DFT results

formula	space group	functional	remark	effective mass of electrons [m0]
Zn5Hg2MgSe8	P3m1	TASK	-	0.16
TlPtHfLi	F-43m	r2SCAN+rVV10	-	1.26
MgYNO	P4/mmm	TM	-	0.27
CaZrP2O8	C2/m	r2SCAN+D3(BJ)	-	1.65
Al3CuAs2Se2	P-4m2	r2SCAN+D3(BJ)-ATM	doubtful	0.44
LuFrS2	P63/mmc	TASK	-	0.48
SrCaNBr	P-3m1	r2SCAN+rVV10+SOC	-	0.74
SrGeF6	Fm-3m	r²SCAN	-	0.64
Lu3InGaN5	Imm2	r²SCAN	-	0.58
HgMg3S4	P-43m	r²SCAN	-	0.23
GaLu3C2F4	Cm	GGA-PBEsol	-	0.99
Sn4S7O	P1	HISS	-	0.41